{"formula": "C₆H₆ClN₃O₂", "sg": "Pc", "xc": "r²SCAN+rVV10", "per-atom electron population of the occupied N(2p) states": 3.8, "centroid of the occupied N 2p PDOS (E_VBM = 0) [eV]": -4.27, "per-atom electron population of the occupied Cl(3p) states": 5.0, "centroid of the occupied Cl 3p PDOS (E_VBM = 0) [eV]": -2.82}
{"formula": "CuPt₂B", "sg": "Cmcm", "xc": "DFT (r2SCAN)", "reflectance dip wavelength [nm]": 720, "reflectance at the dip minimum [%]": 51}
{"formula": "Dy₂Te₄O₁₁", "sg": "C2/c", "xc": "DFT (r2SCAN)", "average Bader volume of Dy [Å3]": 12.9, "average Bader volume of Te [Å3]": 17.4, "average Bader volume of O [Å3]": 13.7}
{"formula": "Cd2CP2O6Cl2·5H2O", "sg": "P-1", "xc": "r²SCAN+rVV10 shifted to the HSE06 gap", "threshold energy for direct absorption of 1 per micrometer [eV]": 6.14, "calculated absorption edge offset above Eg [eV]": 0.49, "threshold energy for direct absorption of 10 per micrometer [eV]": 7.02, "α_direct at λ = 589 nm [per μm]": 0.00, "ideal solar cell efficiency for a 0.5 μm thick absorber with direct absorption only [%]": 0.0}